Simulation summary

Compound & System & Theory & Remark & Result \\
\hline
gaseous Ni(C2Me2)(CO)3 & name: (2-butyne)tricarbonylnickel & ωB97X-D3(BJ) & - & charge on the Ni atom from Hirshfeld population analysis (HPA) -0.06 e; Hirshfeld charge on the 2-butyne ligand 0.11 e; least positive Hirshfeld partial charge among the CO ligands -0.02 e; most positive Hirshfeld fragment charge of any coordinated CO -0.01 e \\
m-HfO$_2$ & Ni dopant on a Hf site (NiHf), charge +2, spin 1, about C1 symmetry, nucleus: O with 3 Hf at 2.14 to 2.20 Å, 2.58 Å from the atom with the most spin & DFT-HSE06 & a lower, rearranged state exists & ¹⁷O isotropic hyperfine coupling constant -25.2 MHz; b(¹⁷O) in A∥ = a + 2b -60.3 MHz; C$_Q$(¹⁷O) -12.7 MHz; asymmetry parameter of the electric-field-gradient (EFG) tensor 0.03; atomic spin population (Voronoi partitioning) 0.771 electrons; PAW-sphere s spin population of the atom 0.012 electrons \\
gas-phase ligand exchange between MoO$_2$Br$_2$ and Al(CH$_3$)$_3$ to form MoO$_2$(CH$_3$)Br and Al(CH$_3$)$_2$Br & - & r2SCAN-D4//ωB97X-D3(BJ) & not checked against measurements; the saddle lies below the separated products & enthalpy of activation at 298 K (singlet pathway, from separated reactants) -45.8 kJ/mol \\
gas-phase reaction AlH3(NCMe) → AlH3 + MeCN & NCMe: acetonitrile & r2SCAN-D4//PBE0-D3(BJ) & this method missed its lab check & bond dissociation enthalpy (BDE) at 298 K 95.6 kJ/mol \\